barium trimolybdate in P21/c, #14
functional: an optimally tuned hybrid (PBE-based, with a spin-orbit correction)
calculated lowest direct band gap minus fundamental band gap from the optimally tuned hybrid: 0.04 eV

HgCu2SiTe2Se2 in C2, #5
functional: r2SCAN+rVV10
bulk modulus B0: 63 GPa

Mn12Ge5 in I4/m, #87
functional: r²SCAN
modulus of rigidity: 39 GPa
elastic modulus: 99 GPa

Hf2Se3S3(001) slab in Pm, #6
functional: band alignment in G0W0 (on r2SCAN's bands)
remark: from the mean of two unlike faces
G0W0 ionization potential of the most stable surface: 6.23 eV
EA (G0W0): 4.58 eV

NbRhSi in Pnma
functional: r²SCAN
bulk modulus B0: 239 GPa

CaGd4O7 in P-1, (01-1) surface
functional: the study of adsorption in HSE06+D4 (starting from r2SCAN's structures)
energy of adsorption of CO from the D4-corrected HSE06 hybrid functional: -0.34 eV

VSn4Ca7Se16 in C2/m, #12
functional: HSEsol
enthalpy of formation: -1.35 eV/atom

Zn11Pr in I41/amd, #141
functional: r²SCAN
density ρ: 7.63 g/cm³
formation energy with respect to competing phases: -4 meV per atom
D(EF): 0.23 per eV per atom
experiment: density = 7.35 g/cm³ (BaCd11 type, X-ray density, X-ray powder diffraction)

Sn8MnGe15O48 in P1, #1
functional: HSE06
calculated band gap: 2.86 eV

B2 CoGa in Pm-3m
functional: r²SCAN
density ρ: 9.17 g/cm³
energy of cohesion: 3.97 eV/atom
D(EF): 0.313 per eV per atom

RhMnNd2O6 in P21/c, #14
functional: r²SCAN
density ρ: 7.51 g/cm³
formation energy with respect to competing phases: 17 meV per atom

CdRh15Y16 in Fm-3m, #225
functional: r²SCAN
magnetization M: 0.00 μB/atom

CdLaO in P4/nmm, #129
functional: r²SCAN
density ρ: 6.31 g/cm³
formation energy with respect to competing phases: 36 meV per atom
D(EF): 0.35 per eV per atom

Mo7Sc16AuO48 in Fmmm, #69
functional: r²SCAN
density ρ: 4.64 g/cm³
formation energy with respect to competing phases: 75 meV per atom
energy of cohesion: 6.30 eV/atom
D(EF): 0.15 per eV per atom

Zr2Ni3 in Fdd2
functional: r²SCAN
atomic volume: 15.0 A^3/atom

PtLaSr in Pmmn, #59
functional: r2SCAN+rVV10
bulk modulus B0: 26 GPa

KSCN in Pnma
functional: r²SCAN
depth of the in-gap state of the self-trapped hole: 2.25 eV
EST(h⁺): 0.82 eV

Si12CO24 in P1, #1, treated as non-magnetic
functional: r²SCAN
density ρ: 1.82 g/cm³
energy of cohesion: 6.32 eV/atom

Fe3Mo2Si(11-20) slab in P63/mmc, #194
functional: r²SCAN
adsorption energy of the undissociated NH3 molecule with the r²SCAN meta-GGA: -1.00 eV

Tb2SeS in R-3m, #166
functional: r²SCAN
density ρ: 7.86 g/cm³
formation energy with respect to competing phases: -7 meV per atom
D(EF): 0.32 per eV per atom

CaBaO2 in R-3m, #166
functional: r²SCAN
modulus of rigidity: 49 GPa
elastic modulus: 125 GPa

Zr8ZnPb7O24 in P1, #1
functional: B3LYP
density ρ: 7.35 g/cm³

FeKP(001) slab in P4/nmm, #129
functional: r2SCAN+rVV10
E_vac − EF: 2.44 eV

HfCaSb2(10-17) slab in R-3m, #166
functional: r²SCAN
surface energy γ: 0.71 J/m^2

RuNaOBr4 in C2/m, #12
functional: r2SCAN+rVV10
enthalpy of formation: -0.85 eV/atom

TaTiN(201) slab in Cmmm, #65
functional: r²SCAN
surface energy γ: 2.23 J/m^2

cubic perovskite SrTaO3 in Pm-3m, (100) surface
functional: r2SCAN+rVV10
E_vac − EF: 2.57 eV

CsCl-type CoSi in Pm-3m, (110) surface
functional: r²SCAN
surface energy γ: 1.02 J/m^2

IrTiSi in Pnma, #62
functional: r²SCAN
magnetization M: 0.00 μB/atom

Ga2Ta5C3 in R-3m, #166
functional: r²SCAN
enthalpy of formation: -0.61 eV/atom

colquiriite lithium calcium aluminum fluoride(10-10) slab
functional: r²SCAN
ionization potential (IP): 8.90 eV

Ir4Cu3O12(301) slab in Im-3, #204
functional: r²SCAN
surface energy γ: 1.32 J/m^2